{"compound": "CsHClF", "space_group": "Ima2, no. 46", "system": "S substituting for Cl (S_Cl), 1-in-8 replacement", "method": "PBEsol", "ΔE_sub [eV]": 3.20}
{"compound": "NiAs2", "space_group": "P-1", "method": "PBEsol", "lattice parameter a [Å]": 4.435, "cell parameter along the b axis [Å]": 4.435, "unit-cell edge length c [Å]": 5.935}